Simulation summary

| crystal | symmetry | case | theory | remark | result |
|---|---|---|---|---|---|
| rs-MgO (16-f.u. supercell, 2 Mg replaced with Be) | - | one quasi-random cell, (111) film at +2% biaxial strain, space group P1, pseudocubic axes a ≤ b ≤ c | PBEsol on r²SCAN+rVV10 geometries | not checked against measurements | mean Born effective charge of O along a -1.97 e; mean Born effective charge of O along b -1.97 e; mean Born effective charge of O along c -1.97 e |
| adsorbed atomic F on Si-terminated CoSi2(111) | - | - | optB88-vdW//rev-vdW-DF2 | the same calculation in rev-vdW-DF2 missed its lab check | adsorption energy (negative if bound) -4.96 eV; formation energy (against HF(g) and H2(g)) -1.17 eV |
| the aqueous cleavage of the Ge-N bond of Ge(OH)3-NHGe(OH)3 (a cluster model of the oxidised surface of a nitride of Ge) by HCl | - | 3 further explicit waters, etchant at 1 mol/L, its parts already together, associative path | LC-ωPBE-D3(BJ)/SMD//B3LYP-D4 | this method missed its lab check | Gibbs energy of the reactant complex relative to the separated reactants (25 °C) -7.9 kJ/mol; Gibbs energy of the first transition state relative to the separated reactants (Ge-Cl forms, 25 °C) 9.6 kJ/mol; Gibbs energy of the intermediate relative to the separated reactants (adduct, 25 °C) -16.4 kJ/mol; Gibbs energy of the second transition state relative to the separated reactants (Ge-N breaks, 25 °C) 14.4 kJ/mol; Gibbs energy of the product complex relative to the separated reactants (25 °C) -10.8 kJ/mol |
| electron-impact dissociative attachment of CF3CH=CHF gas producing CHFCHCF2 + F⁻ | - | parent molecule: (E)-1,3,3,3-tetrafluoropropene | B2GP-PLYP-D3(BJ)//ωB97X-D3(BJ) | not checked against measurements | thermochemical threshold energy at 0 K 1.57 eV |
| butanal adsorbed on β-Si3N4(0001) with 6.0 F and 6.0 NH per nm² | - | coverage 0.67 per nm², intact | r²SCAN+rVV10 | not checked against measurements | adsorption energy (negative if bound) -0.66 eV |
| free-standing α-Al2O3(11-20) thin film (corundum, R-3c, 4 cation layers) | - | indexed on a 4.8 × 4.8 × 13.0 Å cell, bare | r²SCAN+rVV10 | not checked against measurements | mean bond length in cation layer 1 (counted from the surface, mean of both faces) 1.852 Å; mean bond length in cation layer 2 (counted from the surface, mean of both faces) 1.899 Å |
| silanol-terminated SiO2 (α-cristobalite, (101) face) with 4.9 single ≡Si–OH sites per nm² | - | O atom (in C3H10HfNO2; bonded to H and Hf; accepting an H bond from O; one of 2 alike) of the adsorbed product of the step O-Hf(NEtMe)2(OH)* + H2O → O-Hf(NEtMe)(OH)2* + HNEtMe (earlier: Hf(NEtMe)4 binds at O-H and loses NEtMe as HNEtMe, then H2O replaces the grafted group's NEtMe with OH, releasing HNEtMe), coverage 0.61 per nm² | PBEsol ΔSCF on r²SCAN+rVV10 geometries | not checked against measurements; the product may have lower forms | core-level O 1s binding-energy shift (relative to O bonded to 2 H in gaseous H2O) -2.22 eV |
| wurtzite GaN with 8.33% Mg and 8.33% Ti on the cation sublattice | - | stress-free, one quasi-random Ga40Mg4Ti4N48 cell, single domain | DFT-r2SCAN | not checked against measurements | elastic constant C11 330 GPa; elastic constant C12 132 GPa; elastic constant C13 102 GPa; elastic constant C33 338 GPa; elastic constant C44 88 GPa |
| (110)-oriented monoclinic AlCu surface | C2/m | outer planes as cut: Al/Cu/Al/Al at depths of 0.0/0.4/0.8/1.3 Å, axes: 12.1 × 4.1 × 6.9 Å | rev-vdW-DF2 | not checked against measurements; the surface reconstructs far from this termination | surface energy (at mid-range chemical potentials) 1.6 J/m²; surface energy (Al-poor limit) 1.6 J/m²; surface energy (Al-rich limit) 1.5 J/m² |
| GaAs | - | Ti-for-Ga substitution, charge +1 | DFT-r2SCAN | - | displacement of Ti from the lattice site 0.00 Å |
| amorphous HfO2 with 6.7 F per nm² | - | reaction HfBr2* + F* + HBr(g) → HfBr3* + HF(g) at a top Hf atom (originally bonded to 5 F and 1 O), 1.19 nm² cell | HSE06-D3(BJ)//r²SCAN+rVV10 | not checked against measurements; a state may be metastable; one patch of a glass that a learned potential made; the surface is metastable, as it has a lower form | reaction energy of the ligand's uptake 0.06 eV |
| breakdown of MoO2(C2H4)Cl already adsorbed on molybdenum (110) into MoO2Cl* and C2H4* | - | - | harmonic transition-state theory on rev-vdW-DF2 | this method missed its lab check on barriers | log10 of the forward rate constant in s⁻¹ (200 °C) 4.5; log10 of the forward rate constant in s⁻¹ (300 °C) 6.1; log10 of the forward rate constant in s⁻¹ (400 °C) 7.2; log10 of the backward rate constant in s⁻¹ (300 °C, per site at unit coverages) 3.8 |
| the gas-phase dissociative electron attachment e⁻ + SiH3(nBu) → SiH2(nBu)⁻ + H | - | - | r²SCAN-D4//ωB97X-D3(BJ) | not checked against measurements | thermochemical threshold energy at 0 K 2.63 eV |
| ferroelectric TaLiO3 | - | Ni at an interstitial site | r²SCAN with HSE06 band edges | a further charge may be stable; a lower state may be missing | highest stable charge 4 e; lowest stable charge 0.00 e |
| a-InGaZnO4 (cooling rate 270 K/ps) | - | In atom (bonded to 6 O; 3.21 Å from the defect) at interstitial H (charge +1; as a hydroxyl; nearest metals In at 2.4 Å, In at 2.6 Å, Zn at 2.8 Å, Zn at 2.8 Å and Ga at 2.8 Å) | DFT-r2SCAN | such values missed their lab check, which had only other elements; a learned potential made the glass | quadrupole coupling C_Q of ¹¹⁵In 266 MHz; field-gradient asymmetry η 0.63 |
| a free-standing (001) film of 6 cation layers cut from monoclinic (P21/c) ZrO2 | - | with 1 HCl taken up on each face per 27 Å² cell | one-shot HSE06 on r²SCAN+rVV10 orbitals and geometries | not checked against measurements; sensitive to the arrangement of H; the k-mesh can miss a band edge | electron affinity (from the bulk band edge, face with the higher vacuum level) 3.07 eV; electron affinity (from the bulk band edge, face with the lower vacuum level) 3.04 eV |
| gas-phase reaction AsH2Cl → AsH2 + Cl | - | - | a collision-limit estimate on ωB97M(2)//PBE0-D3(BJ) | not checked against measurements | log10 of an upper bound on the high-pressure rate constant in s⁻¹ (200 °C) -17.6; log10 of an upper bound on the high-pressure rate constant in s⁻¹ (300 °C) -11.7; log10 of an upper bound on the high-pressure rate constant in s⁻¹ (400 °C) -7.6 |
| gaseous SiI(NMe2)3 | - | name: tris(dimethylamino)iodosilane | ωB97M-V//ωB97X-D3(BJ) | - | N 2p share of the orbital emptied by vertical ionization 62 %; I 5p share of the orbital emptied by vertical ionization 18 %; H 1s share of the orbital emptied by vertical ionization 14 %; root-mean-square radius of the orbital emptied by vertical ionization 2.1 Å |
| interstitial N2 molecule in amorphous In-Ga-Zn oxide (In:Ga:Zn = 5:1:3) | - | at a site beside a void where it rests at charge 0 as an N2 molecule, with N bonded to Zn at 2.18 Å, and N bonded to In at 2.53 Å, Fermi level at the conduction band minimum, against N2 gas | HSE06 (relaxed in HSE06) | a learned potential made the glass; not checked against measurements; without dispersion; one site in one model | formation energy (charge 0) 1.80 eV |
| tetragonal Nb4N5 | I4/m | r2SCAN structure | r²SCAN + Boltzmann transport with a constant mean free path | this method missed its lab check; so anisotropic that a polycrystal's value can lie far from the mean | ordinary weak-field Hall coefficient at 295 K (negative if electron-like) (field along a) -2.41 ×10⁻¹⁰ m³/C; ordinary weak-field Hall coefficient at 295 K (negative if electron-like) (field along c) -11.5 ×10⁻¹⁰ m³/C; ordinary weak-field Hall coefficient at 295 K (negative if electron-like) (averaged over directions) -5.43 ×10⁻¹⁰ m³/C |
| the gas-phase ion-pair formation e⁻ + Rh(C5Me5)(C2H4) → Rh(C5Me5)⁻ + C2H4⁺ + e⁻ | - | - | r²SCAN-D4//ωB97X-D3(BJ) | not checked against measurements | thermochemical threshold energy at 0 K 11.70 eV |
| free-standing (001) slab of antipolar orthorhombic (Pbca) Hf0.5Zr0.5O2 with 6 cation layers | - | indexed on a 10.0 × 5.2 × 5.1 Å cell, Hf and Zr in alternate planes, at -1.5% biaxial strain, bare | one-shot HSE06 on r²SCAN+rVV10 orbitals and geometries | not checked against measurements; the k-mesh can miss a band edge | electron affinity (from the bulk band edge, mean of both faces) 2.60 eV |
| the gas-phase dissociative electron attachment e⁻ + Sc(NH2)3 → Sc(NH2)2 + NH2⁻ | - | - | r²SCAN-D4//ωB97X-D3(BJ) | not checked against measurements | thermochemical threshold energy at 0 K 3.69 eV |
| distorted form of the adsorbate-free c-TaN(100) surface | - | C atom (bonded to 3 H and Si) of intact adsorbed SiMe2(NMe2)2, coverage 0.65 per nm² | RPBE ΔSCF on r²SCAN+rVV10 geometries | its lab check passed, but had no case like this; the thin slab distorts; the surface is metastable, as it has a lower form; partly dissociated, with a bond stretched by over 18%; the slab is probably too thin, so it may be 0.4 eV off; the hole is probably overscreened in this small cell | core-level C 1s binding energy (from the Fermi level, calibrated to one measured line) 285.29 eV |
| amorphous In-Zn oxide (In:Zn = 1:1) | - | In atom (bonded to 5 O at 2.04 to 2.23 Å), defect-free, quenched sample 1 | r²SCAN with semicore states | such values missed their lab check, which had only other elements; a learned potential made the glass | quadrupole coupling C_Q of ¹¹⁵In -238 MHz |
| suspended 8-cation-layer-thick TiO2 membrane cut parallel to the (100) plane of anatase (I41/amd) | - | 2×1 cell, with 4 H2O taken up on each face per 72 Å² cell | one-shot HSE06 on r²SCAN+rVV10 orbitals and geometries | not checked against measurements; these methods wrongly put other TiO2 phases below rutile | energy relative to the bulk rutile (P42/mnm) phase and free H2O at 0 K -103.4 meV per cation; energy of the crystal that it was cut from relative to the bulk rutile (P42/mnm) phase -90.5 meV per cation |
| single titanium adatom at an A-type step, with its square microfacet, on Ni(111) | - | - | RPBE | - | energy at the step's foot relative to the terrace -0.878 eV |
| (001)-oriented ferroelectric KNbO3 film (P4mm) sandwiched between short-circuited TiN(001) electrodes | - | 17 cation planes thick, ending in NbO2, rock-salt TiN strained to fit the film, abrupt single-domain model, at the interface that the polarization points toward | r²SCAN+rVV10 | not checked against measurements; the electrode is strained by up to 6.0% | areal density of contacts from the film's O to the electrode's Ti 12.7 per nm²; shortest length of contacts from the film's O to the electrode's Ti 2.06 Å; mean length of contacts from the film's O to the electrode's Ti 2.06 Å; areal density of contacts from the film's Nb to the electrode's N 6.3 per nm²; shortest length of contacts from the film's Nb to the electrode's N 2.19 Å; mean length of contacts from the film's Nb to the electrode's N 2.19 Å |
| gas-phase ion-pair formation e⁻ + BCl3(NMe3) → BCl2(NMe3)⁺ + Cl⁻ + e⁻ | - | - | PBE0-D3(BJ)//ωB97X-D3(BJ) | not checked against measurements | thermochemical threshold energy at 0 K 6.56 eV |
| the gas-phase dissociative electron attachment e⁻ + MoO2Cl(NEtMe) → MoOCl(NEtMe)⁻ + O | - | - | r²SCAN-D4//ωB97X-D3(BJ) | not checked against measurements | thermochemical threshold energy at 0 K 5.66 eV |
| hydrogen-terminated silicon (110) with one Si-H bond per top-layer atom | - | etch step (*Si)(*SiH)2SiF + HCl(g) → (*SiH)2SiClF + *SiH (HCl breaking the Si-Si back bond), 1.25 nm² cell | r²SCAN+rVV10 | its k-points omit Γ, so the gap may be too wide | calculated gap of the thin slab with its surface states (before the step) 2.08 eV; calculated gap of the thin slab with its surface states (at the transition state) 1.88 eV; calculated gap of the thin slab with its surface states (with the products adsorbed) 2.11 eV |
| GaN | - | interstitial Ga, net spin 1 μB at charge +2 and 0 μB at charge +1 | DFT-HSE06 | one vibration describes it poorly; such values missed their lab check | Huang Rhys factor (charge +2, from the geometry of charge +1) 44; effective phonon energy (charge +2, along the +2/+1 configuration coordinate) 20 meV; Huang Rhys factor (charge +1, from the geometry of charge +2) 41; effective phonon energy (charge +1, along the +2/+1 configuration coordinate) 20 meV; emission width at 0 K (hole capture at charge +1) 0.36 eV |